compound  system  theory  remark  result
crystalline BAs (F-43m) containing 6.25 O_As impurities per hundred As sites (2.3×10²¹ cm⁻³)  ordered neutral dopants, lattice constants fixed at pristine r2SCAN values, dopant site symmetry mm2, SOC neglected  LAK on r²SCAN geometries  not checked against measurements; the valence band edge is ill-defined  shift on doping of the fourth-lowest level into which the valence band edge splits (majority spin) 1.080 eV; spectral weight of the fourth-lowest level into which the valence band edge splits (majority spin) 15 %
cubic In2O3 (space group Ia-3) in which P replaces 3.12% of the In atoms (9.5×10²⁰ cm⁻³)  periodically repeated neutral dopants, site with 6 O neighbors and point symmetry 2, r2SCAN lattice constants of the pristine host, no SOC  HSE06 on r²SCAN geometries  not checked against measurements  shift on doping of the fourth-lowest level into which the valence band edge splits -0.005 eV; spectral weight of the fourth-lowest level into which the valence band edge splits 10 %